Simulation summary

HfMnP (space group Pnma) was studied in r²SCAN, where its intraband plasma frequency equals 2.09 eV, its r.m.s. Fermi speed equals 3.38 ×10⁵ m/s, its interconnect figure of merit ρλ equals 40.5 ×10⁻¹⁶ Ω m², its ωp,min equals 1.67 eV, its maximum Drude plasma frequency equals 2.36 eV and its resistivity–mean free path product along the best axis equals 31.4 ×10⁻¹⁶ Ω m².
Nd2AuP2O (space group C2/m) was studied in r²SCAN, where its real relative permittivity (n² − k²) at 633 nm equals 10 and its imaginary part of the dielectric function at 633 nm equals 7.7.
K3Mg2MnF9 (space group P-3m1) was studied in r²SCAN+U, where its average volume per atom equals 13 Å^3/atom.
Within r²SCAN, LaPdSn3 (space group I4mm) is found to have a real relative permittivity (n² − k²) at 633 nm of -3.4 and an imaginary part of the dielectric function at 633 nm of 26.